Calculated properties

[r²SCAN+rVV10] trigonal ScGaN2 (space group P3m1, #156): conduction-band density of states effective mass = 2.00 m₀, effective electron mass m_n* in the direction of lowest mass = 0.47 m₀, electron effective mass in the heaviest direction = 1.65 m₀, energy separation to the next conduction band at the CBM = 1.75 eV, hole density-of-states effective mass = 1.71 m₀, hole effective mass in the lightest direction = 0.68 m₀
[r²SCAN, of the electrons alone, at long wavelengths] tetragonal LuOCl (lutetium oxychloride) (space group P4/nmm, #129): optical birefringence = 0.065, refractive index (RI) = 2.031